{"compound": "Cl interstitial at the NiSi(212)/Si(001) interface", "system": "areal density 1.69 × 10¹⁴ cm⁻²", "method": "DFT (r2SCAN)", "remark": "another sort of site lies lower; the contact is strongly strained; an idealized interface; this method failed its lab check", "interfacial segregation energy (Si bulk reference) [eV]": -2.16, "interfacial segregation energy relative to bulk NiSi [eV]": -4.19, "transfer energy from bulk Si to bulk NiSi [eV]": 2.04}
{"compound": "Si₀.₅Ge₀.₅/Ge(001) heterojunction with O incorporated interstitially at the interface", "system": "areal density 1.55 × 10¹⁴ cm⁻²", "method": "hybrid DFT (HSE06)", "remark": "the alloy is an ordered stand-in", "interfacial segregation energy (Ge bulk reference) [eV]": -1.80, "interfacial segregation energy relative to bulk Si₀.₅Ge₀.₅ [eV]": 0.01, "transfer energy from bulk Ge to bulk Si₀.₅Ge₀.₅ [eV]": -1.80, "change in ΔEv and ΔEc (Si₀.₅Ge₀.₅ − Ge) [eV]": 0.05}
{"compound": "Sn_Ga at the Au(001)/GaAs(001) interface", "system": "areal density 1.56 × 10¹⁴ cm⁻²", "method": "hybrid DFT (HSE06)", "remark": "the reference site may not be converged; a lone dopant may differ; an idealized interface; the same calculation in r2SCAN failed its lab check on Si and Ge", "interfacial segregation energy relative to bulk GaAs [eV]": -1.36}
{"compound": "H interstitial at the TiGe₂(010)/Ge(001) interface", "system": "areal density 1.24 × 10¹⁴ cm⁻²", "method": "DFT (r2SCAN)", "remark": "another sort of site lies lower; the contact is strongly strained; an idealized interface; this method failed its lab check", "interfacial segregation energy (Ge bulk reference) [eV]": -1.60, "interfacial segregation energy relative to bulk TiGe₂ [eV]": -0.39, "transfer energy from bulk Ge to bulk TiGe₂ [eV]": -1.21}
{"compound": "Bi in place of Si at the interface of MoSi2(110) on Si(111)", "system": "1.95×10¹⁴ per cm²", "method": "hybrid DFT (HSE06)", "remark": "the contact is strongly strained; a lone dopant may differ; an idealized interface; the same calculation in r2SCAN failed its lab check", "interfacial segregation energy (Si bulk reference) [eV]": -1.08, "interfacial segregation energy relative to bulk MoSi₂ [eV]": -3.84, "transfer energy from bulk Si to bulk MoSi₂ [eV]": 2.76}
{"compound": "N substituting for Si at the TiSi(010)/Si(110) interface", "system": "areal density 1.59 × 10¹⁴ cm⁻²", "method": "DFT (r2SCAN)", "remark": "another sort of site lies lower; a nearly equal site gives another shift; the contact is strongly strained; an idealized interface; this method failed its lab check", "interfacial segregation energy (Si bulk reference) [eV]": -2.19, "interfacial segregation energy relative to bulk TiSi [eV]": -1.60, "transfer energy from bulk Si to bulk TiSi [eV]": -0.59}
{"compound": "Bi replacing As at the interface between In₀.₅Al₀.₅As and the In₀.₅Ga₀.₅As(001) substrate", "system": "areal density 1.44 × 10¹⁴ cm⁻²", "method": "DFT (r2SCAN)", "interfacial segregation energy relative to bulk In₀.₅Ga₀.₅As [eV]": 0.01, "interfacial segregation energy relative to bulk In₀.₅Al₀.₅As [eV]": -0.18, "E(dopant in In₀.₅Al₀.₅As) − E(dopant in In₀.₅Ga₀.₅As) [eV]": 0.19, "shift of the VBO and CBO (In₀.₅Al₀.₅As − In₀.₅Ga₀.₅As) [eV]": 0.00}
{"compound": "Ga substituting for Si at the C54-TiSi₂(010)/Si(001) interface", "system": "areal density 1.35 × 10¹⁴ cm⁻²", "method": "DFT (r2SCAN)", "remark": "the contact is strongly strained; the reference site may not be converged; an idealized interface; this method failed its lab check", "interfacial segregation energy (Si bulk reference) [eV]": -1.18, "interface segregation energy relative to bulk C54-TiSi₂ [eV]": -0.77, "difference in impurity formation energy, bulk C54-TiSi₂ minus bulk Si [eV]": -0.41}
{"compound": "substitutional As on the Si site at the type-A NiSi₂/Si(111) interface", "system": "areal density 1.95 × 10¹⁴ cm⁻²", "method": "DFT (r2SCAN)", "remark": "an idealized interface; this method failed its lab check", "interfacial segregation energy (Si bulk reference) [eV]": -0.43, "interfacial segregation energy relative to bulk NiSi₂ [eV]": -0.87, "transfer energy from bulk Si to bulk NiSi₂ [eV]": 0.44}
{"compound": "As substituting for Si at the TaSi₂(101̄0)/Si(001) interface", "system": "areal density 0.56 × 10¹⁴ cm⁻²", "method": "DFT (r2SCAN)", "remark": "the contact is strongly strained; the reference site may not be converged; an idealized interface; this method failed its lab check", "interfacial segregation energy (Si bulk reference) [eV]": -0.71, "interfacial segregation energy relative to bulk TaSi₂ [eV]": -0.98}
{"compound": "La substituting for W at the WSi₂(110)/Si(001) interface", "system": "areal density 0.56 × 10¹⁴ cm⁻²", "method": "DFT (r2SCAN)", "remark": "another sort of site lies lower; an idealized interface; this method failed its lab check", "interfacial segregation energy relative to bulk WSi₂ [eV]": -5.80, "dopant-induced shift of the electron Schottky barrier [eV]": -0.07}
{"compound": "N substituting for O at the Au(001)/β-Ga₂O₃(100) interface", "system": "areal density 0.94 × 10¹⁴ cm⁻²", "method": "DFT (r2SCAN)", "remark": "an idealized interface; this method failed its lab check on Si and Ge", "E_seg from bulk β-Ga₂O₃ [eV]": -1.38, "dopant-induced shift of the electron Schottky barrier [eV]": 0.20}